Computed values

When Bi(Ge) (next to 1 Ge and 3 Si) in SiGe (space group Cm) (biaxial ε∥ = -1% in (101̄0) ({211} in cubic indices), 1/27 substitution) is calculated with PBE (remark: doubtful: it includes the strain energy of another functional's geometry), the substitution energy is 1.69 eV.
We ran LDA on Y(Mg) (site 1 of 2) in ZnMgO₂ (space group Cm) (1 out of 9) (remark: doubtful: it includes the strain energy of another functional's geometry) and found that its substitution energy is -0.99 eV.
When Cl substituting for S in Pb3S2Se (space group I4/mmm) (1 in 10) is calculated with r²SCAN+rVV10+SOC (remark: doubtful: it includes the strain energy of another functional's geometry), the substitution energy is -0.47 eV.
We ran SevenNet-l3i5 (machine-learned potential) on B(C) (site 6 of 6) in GeSi₅C₆ (space group P3m1) (1 out of 24) and found that its substitution energy is 1.01 eV.
When Si substituting for In in Sc5InN6 (space group P-3m1) (1 in 4) is calculated with MACE-MPA-0 (machine-learned potential), the substitution energy is -1.12 eV.
When Ga(Ge) in Si₇Ge (space group P4̄3m) (1 out of 4) is calculated with SevenNet-0 (machine-learned potential), the substitution energy is 0.13 eV.
We ran r2SCAN on S substituting for P in zinc-blende AlP (space group F-43m) (1 in 27) (remark: doubtful) and found that its substitution energy is 0.20 eV.
When Cd substituting for Cu in Au3Cu (space group P4/mmm) (1 in 8) is calculated with PBE+D3(BJ) (remark: doubtful: it includes the strain energy of another functional's geometry), the substitution energy is -0.04 eV.
When Bi substituting for Se (site 3 of 3) in a sheet of Sb4Se3Te3 (1 in 6) is calculated with PET-OMat-S (machine-learned potential), the substitution energy is 0.87 eV.
We ran PET-OMat-S (machine-learned potential) on Ag substituting for Au (2-fold site) in Au2P3 (space group C2/m) (1 in 12) and found that its substitution energy is 0.32 eV.
When S substituting for N (next to 3 Ga and 1 In) in In2GaAl2N5 (space group R3m) (1 in 15) is calculated with MACE-MPA-0 (machine-learned potential), the substitution energy is 0.28 eV.
We ran rev-vdW-DF2 on Re substituting for Mo (next to 5 S and 1 Se) in WMoS3Se (space group Cm) (1 in 4) and found that its substitution energy is 1.86 eV.
We ran PBEsol on In(Mo) in MoSiC₂ (space group P4̄m2) (1 out of 8) and found that its substitution energy is 0.01 eV.
When As(Se) (site 1 of 4) in Mo₄Se₄TeS₃ (space group Cm) (1 out of 8) is calculated with LDA (remark: doubtful: it includes the strain energy of another functional's geometry), the substitution energy is 1.45 eV.
We ran LDA on Pb substituting for In in InBr (space group Cmcm) (1 in 12) (remark: doubtful: it includes the strain energy of another functional's geometry) and found that its substitution energy is 0.60 eV.
We ran PBEsol on N(O) (site 3 of 4) in K₆Si₂O₇ (space group P2₁/c) (1 out of 14) and found that its substitution energy is 5.34 eV.
When Ni(Fe) in FeCrO₃ (space group R3̄) (1 out of 8) is calculated with r2SCAN, the substitution energy is 1.46 eV.
When Bi(Se) (site 2 of 4) in Cd₂SSe (space group Pm) (1 out of 8) is calculated with r2SCAN (remark: doubtful: it includes the strain energy of another functional's geometry), the substitution energy is 2.85 eV.
We ran MACE-MPA-0 (machine-learned potential) on P(Te) (10-fold site) in K₅Te₃ (space group P1̄) (1 out of 12) and found that its substitution energy is 2.85 eV.
When As(Zn) in ZnLi₃ (space group Fm3̄m) (1 out of 8) is calculated with PBE+D3(BJ) (remark: doubtful: it includes the strain energy of another functional's geometry), the substitution energy is -2.28 eV.
When Ga(Ge) in GeSiO₄ (space group P4̄2₁m) (1 out of 4) is calculated with SCAN (remark: doubtful: it includes the strain energy of another functional's geometry), the substitution energy is 1.35 eV.
We ran PBE+D3(BJ) on Bi(S) (next to 3 Nb) in SnNbS₂Se₂ (space group P3m1) (1 out of 8) and found that its substitution energy is 1.93 eV.
When P(B) in Mo₃B₂ (space group P4/mbm) (1 out of 12) is calculated with PBE, the substitution energy is 0.80 eV.
When Pb(Ti) (site 1 of 3) in SnTi₅N₆ (space group C2/m) (1 out of 10) is calculated with LDA (remark: doubtful: it includes the strain energy of another functional's geometry), the substitution energy is 7.92 eV.